DFT results

Task: estimate the WC result for ordered Ba₂Hf₀.₅Zr₀.₅PbO₆ [I4/mmm, No. 139] (remark: doubtful: it includes the strain energy of another functional's geometry).
Answer: mixing enthalpy with respect to P4/mmm Ba₂ZrPbO₆ and P4/mmm Ba₂HfPbO₆ -0.160 meV/atom